{"compound": "ordered LaIn0.5Al0.5", "space_group": "Fm-3m", "method": "DFT (LDA)", "volume [Å³/atom]": 28}